Compound & Symmetry & Functional & Result \\
\hline
AgAl6Ga8 & P-3 & r2SCAN & silver 4d occupation number per atom 9.7; EF-referenced center of mass of the occupied Ag 4d partial DOS -5.79 eV; gallium 4s occupation number per atom 1.1; EF-referenced center of mass of the occupied Ga 4s partial DOS -5.97 eV; gallium 4p occupation number per atom 2.0; EF-referenced center of mass of the occupied Ga 4p partial DOS -3.97 eV \\
Bi2HfRh2Ti & Pm & r2SCAN & bismuth 6s occupation number per atom 1.6; normalized first moment of the occupied Bi 6s projected density of states about the VBM -11.58 eV; bismuth 6p occupation number per atom 3.6; normalized first moment of the occupied Bi 6p projected density of states about the VBM -3.40 eV \\
PSbZr2 & P6_3/mmc & r2SCAN & zirconium 4d occupation number per atom 3.2; EF-referenced center of mass of the occupied Zr 4d partial DOS -2.72 eV; antimony 5s occupation number per atom 1.5; EF-referenced center of mass of the occupied Sb 5s partial DOS -9.65 eV; antimony 5p occupation number per atom 3.6; EF-referenced center of mass of the occupied Sb 5p partial DOS -2.87 eV \\
As2SbSr4 & I-42d & r2SCAN+rVV10 & antimony 5s occupation number per atom 1.8; EF-referenced center of mass of the occupied Sb 5s partial DOS -7.99 eV; antimony 5p occupation number per atom 4.7; EF-referenced center of mass of the occupied Sb 5p partial DOS -1.01 eV; arsenic 4s occupation number per atom 1.8; EF-referenced center of mass of the occupied As 4s partial DOS -9.09 eV \\
Sc6IrBi2 & P-62m & r2SCAN & bismuth 6p occupation number per atom 4.0; EF-referenced center of mass of the occupied Bi 6p partial DOS -3.27 eV \\
Ca2PdGa3 & Cm & r2SCAN & palladium 4d occupation number per atom 9.4; EF-referenced center of mass of the occupied Pd 4d partial DOS -3.18 eV; gallium 4s occupation number per atom 1.3; EF-referenced center of mass of the occupied Ga 4s partial DOS -6.33 eV; gallium 4p occupation number per atom 2.5; EF-referenced center of mass of the occupied Ga 4p partial DOS -2.53 eV \\
Y2Rh3PdGe4 & P-4m2 & r2SCAN & yttrium 4d occupation number per atom 2.0; EF-referenced center of mass of the occupied Y 4d partial DOS -2.56 eV; rhodium 4d occupation number per atom 8.4; EF-referenced center of mass of the occupied Rh 4d partial DOS -2.94 eV; palladium 4d occupation number per atom 9.2; EF-referenced center of mass of the occupied Pd 4d partial DOS -3.88 eV \\
AgAs2CuO6 & C2/c & r2SCAN & arsenic 4p occupation number per atom 1.2; normalized first moment of the occupied As 4p projected density of states about the VBM -7.31 eV; oxygen 2p occupation number per atom 4.8; normalized first moment of the occupied O 2p projected density of states about the VBM -5.19 eV \\